HSE06 predicts that the barium copper germanide BaCuGe₃ [No. 42] has an average volume per atom of 21.3 Å^3/atom.

BEEF-vdW gives a (111) slab of MgGa₃ intermetallic [No. 221] (4.8 Å slab) (remark: doubtful: it includes the strain energy of another functional's geometry) a surface formation energy of 0.45 J m-2.